## MoAs (space group I41md)
PET-MAD-S 1.6 (machine-learned potential) results
volume: 16.2 Å³ per atom

## rutile VO2 (space group P42/mnm)
DFT-PBEsol results
density of states within about 0.2 eV of the Fermi level: 0.515 states/eV per atom
spin polarisation near the Fermi level: 92.45 %
largest spin moment on one atom: 1.015 μB

## MoZr2VN4 (space group P4mm)
DFT (LDA) results
net moment: 0.11 μB per atom

## intermetallic FePdAgIn (space group F-43m, cubic)
DFT-PBE results
net moment: 0.79 μB per atom

## intermetallic AuZnGa (space group F-43m, cubic)
DFT-r2SCAN results
volume: 18.4 Å³ per atom

## cubic zinc sulphide, -2.4% (001) biaxial strain
Stillinger-Weber (force field) results
lowest optical phonon at the zone centre (negative if imaginary): 474.9 cm⁻¹

## HfSi5N8 (space group R-3m, rhombohedral)
DFT-PBEsol results
volume: 9.2 Å³ per atom

## NiGe2 (space group Cmce), -2% biaxial strain in the (001) plane
vdW-DF-cx results
volume: 14.7 Å³ per atom

## zirconium orthosilicate (space group I4_1/a, tetragonal), constrained to the ZrGeO4 lattice
GW (G0W0 from PBE) results
calculated band gap: 5.83 eV
measured: unstrained ZrSiO4 (amorphous): band gap 6.0 eV

## hcp cobalt (space group P6_3/mmc, hexagonal)
DFT-PBE results
density of states within about 0.2 eV of the Fermi level: 0.894 states/eV per atom
spin polarisation near the Fermi level: -65.74 %
largest spin moment on one atom: 1.591 μB
measured: ordered moment 1.72 μB (for Co, 0 K, neutron diffraction)

## Y2GeSiO7 (space group Cm, monoclinic)
MACE-MPA-0+D3(BJ) (machine-learned potential) results
volume: 13.7 Å³ per atom

## alpha-SnO (space group P4/nmm), -0.8% biaxial strain in the (001) plane
PBE+D3(BJ) results
strain normal to the (001) plane: 0.549 %